First-principles data

Formula, Symmetry, System, Method, Remark, Result
α-alumina, -, "C dopant on an O site (CO), charge 0, spin 1, about C2 symmetry, nucleus: Al with 5 O at 1.83 to 2.06 Å and 1 C at 2.09 Å, 2.09 Å from the atom with the most spin, mean of 2 alike", hybrid DFT (HSE06), "the sign means little, as η is near 1", ²⁷Al quadrupolar coupling constant -3.91 MHz; nuclear quadrupole coupling asymmetry η 0.97
cubic rhodium, "Fm-3m, cubic", substitutional Y (YRh), r2SCAN + defect scattering theory, -, dilute-limit defect resistivity per at.% 3.09 μΩ cm per at.%